Simulation summary

compound, space group, case, theory, ground-state q_Bader(Mg) [e], shift in the QTAIM atomic charge of Mg from its value in the defect-free crystal [e]
cubic MgO, Fm-3m, "Ge substitutional on Mg, charge +2, atom: Mg with 6 O at 2.05 to 2.33 Å, 4.3 Å from the defect", r2SCAN meta-GGA, 1.68, 0.01